{"formula": "4H-carborundum", "case": "Mg_Si–S_C pair, 4H polytype, charge 0, C3v symmetry, atom: the defect's Mg, with 4 C and 1 S as neighbours", "xc": "r2SCAN", "on-site force constant along the stiffest axis (all other atoms fixed) [eV/Å²]": 18.5, "middle eigenvalue of the on-site force-constant matrix with all other atoms held fixed [eV/Å²]": 18.5, "on-site force constant along the softest direction (all other atoms fixed) [eV/Å²]": 11.2}
{"formula": "germanium (Ge)", "case": "B_Ge–P_Ge pair, at the measured lattice, charge 0, C3v symmetry, atom: the defect's P, with 1 B and 3 Ge as neighbours", "xc": "r2SCAN", "on-site force constant along the stiffest axis (all other atoms fixed) [eV/Å²]": 10.7, "middle eigenvalue of the on-site force-constant matrix with all other atoms held fixed [eV/Å²]": 10.7, "on-site force constant along the softest direction (all other atoms fixed) [eV/Å²]": 10.5}
{"formula": "aluminium nitride (AlN)", "case": "O_N–Zr_Al pair, charge -2, C1 symmetry, atom: the defect's O, with 3 Al and 1 Zr as neighbours", "xc": "r2SCAN", "on-site force constant along the stiffest axis (all other atoms fixed) [eV/Å²]": 27.5, "middle eigenvalue of the on-site force-constant matrix with all other atoms held fixed [eV/Å²]": 21.8, "on-site force constant along the softest direction (all other atoms fixed) [eV/Å²]": 9.38}
{"formula": "2H-WSe2", "sg": "P63/mmc", "case": "N on Se's site next to O on Se's site, 2H polytype, at the measured lattice, charge -1, C3v symmetry, atom: the defect's O, with 3 W and 1 N as neighbours", "xc": "r2SCAN", "on-site force constant along the stiffest axis (all other atoms fixed) [eV/Å²]": 20.6, "middle eigenvalue of the on-site force-constant matrix with all other atoms held fixed [eV/Å²]": 10.9, "on-site force constant along the softest direction (all other atoms fixed) [eV/Å²]": 10.8}
{"formula": "zinc-blende InP", "sg": "F-43m", "case": "N on P's site next to interstitial H, charge +1, C3v symmetry, atom: the defect's N, with 1 H and 3 In as neighbours", "xc": "r2SCAN", "on-site force constant along the stiffest axis (all other atoms fixed) [eV/Å²]": 41.9, "middle eigenvalue of the on-site force-constant matrix with all other atoms held fixed [eV/Å²]": 10.4, "on-site force constant along the softest direction (all other atoms fixed) [eV/Å²]": 10.3}
{"formula": "monoclinic ZrO2", "sg": "P21/c", "case": "Ge on Zr's site next to interstitial O, charge +2, at a 3-fold site of O, C1 symmetry, atom: the defect's O with the shorter distance to its nearest O, with 1 O and 3 Zr as neighbours", "xc": "r2SCAN", "on-site force constant along the stiffest axis (all other atoms fixed) [eV/Å²]": 25.3, "middle eigenvalue of the on-site force-constant matrix with all other atoms held fixed [eV/Å²]": 9.83, "on-site force constant along the softest direction (all other atoms fixed) [eV/Å²]": 6.75}